DFT results

DD-PBE0 on HSE06 geometries run on rutile (TiO2), O-site vacancy (V_O), charge 0, spin 1, about C1 symmetry, nucleus: Ti with 6 O at 1.98 to 2.05 Å, 5.45 Å from the atom with the most spin (remark: hardly checked against measurements for such a metal; much of the isotropic part may be the PAW potential's error; the orbital term is left out, and may be large) finished: isotropic ⁴⁷Ti hyperfine coupling a = 11.2 MHz